Calculated properties

According to ωB97X-D3(BJ), gaseous Ag(OH) (name: hydroxosilver) has a zero-point energy of 0.319 eV. At the r2SCAN meta-GGA level, the H–O complex (H_i–O_i) in A-type lanthanum oxide (charge +1, on the O site with 6 La at 2.73 Å) (remark: such values missed their lab check) shows an initial-state O 1s binding-energy shift from the perfect crystal (one atom 1.4 Å from the defect's centre) of 2.49 eV, an initial-state O 1s binding-energy shift from the perfect crystal (one atom 1.8 Å from the defect's centre) of 0.18 eV, an initial-state O 1s binding-energy shift from the perfect crystal (one atom 2.1 Å from the defect's centre) of 1.95 eV, an initial-state O 1s binding-energy shift from the perfect crystal (one atom 2.8 Å from the defect's centre) of 2.54 eV, an initial-state O 1s binding-energy shift from the perfect crystal (one atom 3.1 Å from the defect's centre) of 0.14 eV and an initial-state O 1s binding-energy shift from the perfect crystal (one atom 3.6 Å from the defect's centre) of 0.20 eV. At the RPBE ΔSCF on r²SCAN+rVV10 geometries level, a W atom (in F5W; bonded to 5 F, and to 2 Al of the surface) of reacted WF6 (split into F5W (on Al) and F (on Al)) on pristine Al(111) (coverage 0.91 per nm²) (remark: not checked against measurements; other products may be lower; less sure for a transition metal in a compound) shows a core-level W 4f7/2 binding-energy shift (relative to W bonded to 6 F in gaseous WF6, after adding the adsorbate-free surface's work function) of -8.24 eV. According to transition-state theory on optB88-vdW//r²SCAN+rVV10, MoO2Cl2 adsorbed on a full inhibitor layer of (dimethylamino)trimethylsilane (bound by SiMe3(NMe2) + H* → SiC3H9* + C2H7N; 2.7 per nm²) on amorphous Al2O3 surface bearing 7.2 OH groups per nm² (1.11 nm² cell) (remark: not checked against measurements; one patch of a glass that a learned potential made; the slab has a lower form; with estimated vibrations) has a Arrhenius activation energy of molecular desorption (400 °C) of 0.64 eV, a log10 of the rate constant of molecular desorption in s⁻¹ (250 °C) of 10.3, a log10 of the rate constant of molecular desorption in s⁻¹ (400 °C) of 11.7 and a log10 of the rate constant of molecular desorption in s⁻¹ (550 °C) of 12.5. According to r²SCAN+rVV10, pseudomorphic Re on Ta(110) (1 monolayer) has a work function of 4.62 eV, a shortest distance from the first layer to substrate Ta of 2.59 Å, a Bader charge per atom of the first layer of -0.53 e, a magnitude of the top layer's Hirshfeld spin moment per atom of 0.00 μB and a top layer's d-band centre relative to the Fermi level of -0.51 eV. At the PBEsol ΔSCF on r²SCAN+rVV10 geometries level, a Si atom (in C3H9Si; bonded to 3 C, and to 3 W of the surface) of reacted SiHMe3 (split into C3H9Si (on W) and H (on W)) on pristine W(110) (coverage 0.88 per nm²) (remark: its lab check passed, but had no case like this; other products may be lower) shows a core-level Si 2p3/2 binding energy (from the Fermi level, calibrated to one measured line) of 99.94 eV. According to PBEsol ΔSCF on r²SCAN+rVV10 geometries, a surface N atom (bonded to 5 Ti, and to Zr of the adsorbate; 0.1 Å above the adsorbate-free surface's top heavy atom) beside intact adsorbed ZrCl4 on clean TiN(100) (coverage 0.86 per nm²) (remark: its lab check passed, but had no case like this) has a core-level N 1s binding energy (from the Fermi level, calibrated to one measured line) of 397.85 eV and a core-level N 1s binding-energy shift (relative to the substrate's own line) of 0.42 eV. According to harmonic transition-state theory on RPBE//rev-vdW-DF2, *CH3NC(CH3)NCH + *O → *CH3NC(CH3)NC + *OH on Ru(10-15) has a log10 of the forward rate constant in s⁻¹ (200 °C, per site at unit coverages) of 2.4, a log10 of the forward rate constant in s⁻¹ (300 °C, per site at unit coverages) of 4.4, a log10 of the forward rate constant in s⁻¹ (400 °C, per site at unit coverages) of 5.8 and a log10 of the backward rate constant in s⁻¹ (300 °C, per site at unit coverages) of 0.9. At the LAK on r²SCAN geometries level, an O atom (bonded to 4 Zn at 2.01 to 2.04 Å) in a-Ga-Zn-O (cation ratio Ga:Zn = 1:2) (defect-free, quenched sample 1) (remark: such values missed their lab check; a learned potential made the glass) shows a quadrupole coupling C_Q of ¹⁷O of 3.27 MHz. According to a collision-limit estimate on PBE0-D3(BJ), the gas-phase reaction [BiF3]2 → 2 BiF3 (remark: not checked against measurements) has a log10 of an upper bound on the high-pressure rate constant in s⁻¹ (200 °C) of 9.7, a log10 of an upper bound on the high-pressure rate constant in s⁻¹ (300 °C) of 11.1 and a log10 of an upper bound on the high-pressure rate constant in s⁻¹ (400 °C) of 12.1. According to scalar-relativistic ωB97M-V, an isolated pair of neutral Si and Nb atoms (lowest electronic state found, head-on collision, by centre-of-mass energy) (remark: not checked against measurements) has a distance of closest approach (at 1000 eV) of 0.519 Å and a distance of closest approach (at 3000 eV) of 0.3458 Å. According to r²SCAN-D4//ωB97X-D3(BJ), gaseous Ti(OMe)3⁻ (singlet, anion of: trimethoxotitanium) (remark: more diffuse functions might bind the anion more) has an electronic energy of the triplet relative to the singlet of 0.24 eV.